Simulation summary

| Formula | Space group | Case | Method | Remark | Result |
|---|---|---|---|---|---|
| Ni₄AgCuSn₂ intermetallic | P4/mmm | Sb_Sn defect (14-fold site), x_Sb = 12.5% | GGA-PBE | - | electronic density of states near the Fermi level (within about 0.4 eV) 0.585 states/eV per atom |
| gold monoselenide (AuSe) | C2/m | (010) face, thickness t = 5.6 Å | revPBE | doubtful: it includes the strain energy of another functional's geometry | specific surface energy 0.71 J m⁻² |
| L12 Ni₃Ga(111) slab | - | thickness t = 4.1 Å | GGA-PBEsol | - | electronic density of states near the Fermi level (within about 0.2 eV) 1.280 states/eV per atom; spin polarization near the Fermi level -58.29 %; largest single-site spin moment (m_max) 0.380 μ_B |
| tantalum tin sulfide (TaSnS₄) | P-3m1 | Sn_S (q = 0) defect (next to 3 Ta), supercell size: 24 atoms | r2SCAN+D3(BJ) | - | average outward movement of the atoms coordinating the defect site 0.270 angstrom; largest host-atom relaxation distance 0.355 angstrom |
| silicon dioxide (SiO₂) | Pna2₁ | - | GGA-PBE | - | length of lattice vector a 5.134 angstrom; b-axis length 7.114 angstrom; c 5.084 angstrom |
| ordered Ga₀.₂Al₀.₈Sb | Cm | S_Sb defect (next to 4 Al), substituted fraction x = 1/15 | r²SCAN | - | length of lattice vector a 7.489 angstrom; b-axis length 21.64 angstrom; c 4.365 angstrom; mean distance between the dopant and its 4 nearest neighbours 2.504 angstrom; ΔV/V (per-atom volumes) -1.689 % |
| Zr₄AgCu intermetallic | C2/m | (100) face, thickness t = 5.7 Å | GGA-PBEsol | - | workfunction 3.89 eV |
| thorium iron rhenium boride (Th₂FeReB₈) | Amm2 | - | PET-OMat-S (machine-learned potential) | - | average volume per atom 10.8 A^3/atom |